DFT results

Task: estimate the DFT (r2SCAN) result for AlRuSc (space group Pnma, no. 62).
Answer: plasma energy ħω_p 3.91 eV, Fermi-surface rms average of vF 4.16 ×10⁵ m/s, ρ·λ 14.3 ×10⁻¹⁶ Ω m², minimum plasma energy ħω_p 3.24 eV, plasma frequency along the direction where it is highest 4.88 eV and resistivity scaling figure of merit ρλ for the best axis 8.44 ×10⁻¹⁶ Ω m²

Q: What does r2SCAN+rVV10 give for C18H18AuN6NaO2S6 (space group P-1, no. 2)?
A: The cell volume per atom is 11.7 Å³/atom.

Q: What does DFT (r2SCAN) give for PuClF (space group P-6m2, no. 187)?
A: The energy offset ΔE to the next same-spin valence band is 0.00 eV.

Task: estimate the r2SCAN+U result for Ce2Cl5F2 (space group Cmmm, no. 65).
Answer: cell volume per atom 29.9 Å³/atom

Q: What does DFT (r2SCAN) give for Na2HoWO8P (space group Ibca, no. 73)?
A: The Ho 5d PDOS per atom integrated over occupied states is 1.2, the mean energy of the filled holmium 5d states measured from the valence band edge is -2.95 eV, the W 5d PDOS per atom integrated over occupied states is 3.2, the mean energy of the filled tungsten 5d states measured from the valence band edge is -3.16 eV, the P 3p PDOS per atom integrated over occupied states is 1.0 and the mean energy of the filled phosphorus 3p states measured from the valence band edge is -4.65 eV.

Q: What does r2SCAN+rVV10 give for BiSr4Te3 (space group Pm-3m, no. 221)?
A: The bulk modulus B is 34.6 GPa.

Task: estimate the DFT (r2SCAN) result for SnIr2BaSb (space group P21/m, no. 11).
Answer: Ir–Sb nearest-neighbor distance 2.65 angstrom, Ir–Sn nearest-neighbor distance 2.70 angstrom and Ba–Ir nearest-neighbor distance 3.22 angstrom

Task: estimate the r2SCAN+rVV10 result for C18H28N2O2 (space group P-1, no. 2).
Answer: shear modulus of elasticity 6.1 GPa, Young's modulus of elasticity 15.8 GPa, Poisson ratio 0.29, ρ 1.30 g/cm³, bulk modulus B 11.6 GPa and universal elastic anisotropy index 2.3

Task: estimate the DFT (r2SCAN) result for NiCoSc2 (space group P4/mmm, no. 123).
Answer: magnetic moment 0.17 μB/atom

Task: estimate the DFT (r2SCAN) result for RhCr (space group Cmmm, no. 65).
Answer: R at λ = 450 nm 58 %, R at λ = 550 nm 60 %, R at λ = 633 nm 59 % and R at λ = 650 nm 59 %

Q: What does DFT (r2SCAN) give for Ga2ZnAuBa (space group I-4m2, no. 119)?
A: The absorption cross section per unit volume of a small sphere in water from 400 to 700 nm is 21 μm²/μm³ and the absorption cross section per unit volume of a small sphere in water from 700 to 1350 nm is 6.2 μm²/μm³.

Q: What does DFT (r2SCAN) give for Ga2YBa (space group P4/mmm, no. 123)?
A: The Ga 4p PDOS per atom integrated over occupied states is 2.4 and the Ga 4p-band center vs. EF (occupied states) is -1.64 eV.